First-principles data

Calculations on the band of the symmetric C-H stretch of CH3 bonded to C (2 modes per cell) at the reacting site after the step O-H* + SiMe3(NEt2) → O-SiMe2(NEt2)* + CH4 on amorphous SiO2 with 4.1 OH per nm² (1.5 nm² cell) with GGA-PBEsol (remark: not checked against measurements; one small patch, and a learned potential made the glass; the product may have lower forms) yield an infrared intensity (per cell, field normal to the surface) of 9.9 km/mol. With r2SCAN+rVV10, we obtain for the band of the twist of SiH2 bonded to two Ge (one mode per cell) at the reacting site after the step SiH2(g) → SiH2* (at neighbouring atoms of two dimers in one row (bare Ge and bare Ge)) on clean Si(001)-2×1 (2.4 nm² cell) (remark: not checked against measurements; the product may have lower forms) an infrared intensity (per cell, field normal to the surface) of 0.0 km/mol. Calculations on the band of the Si-N stretch of NH2 bonded to Si (mixed with the antisymmetric Si-N stretch of NH bonded to two Si; 3 modes per cell) at the reacting site after the step N-H* + N-Hf(NH2)3* → (N)2Hf(NH2)2* + NH3 (earlier: HfCl4 binds at N-H and loses Cl as HCl, then NH3 replaces the grafted group's Cl with NH2, releasing HCl (three times)) on β-Si3N4(0001) with surface densities of 6.0 nm⁻² for NH2 and 6.0 nm⁻² for NH (1.5 nm² surface cell) with r2SCAN+rVV10 (remark: not checked against measurements; the product may have lower forms; less sure, as it couples to atoms that were held) yield an infrared intensity (per cell, field normal to the surface) of 21 km/mol.